First-principles data

1. SnGeSTe (space group R3m): PET-OMat-S (machine-learned potential) (remark: without LO-TO splitting) ω_max(Γ) 202 1/cm
2. corundum-type Ga2O3, biaxial ε∥ = +1%, (0001) plane: GLLB-SC calculated lowest direct band-gap energy E_dir 4.778 eV [observed: unstrained Ga2O3 (α (corundum), R-3c): smallest direct gap = 5.3 eV]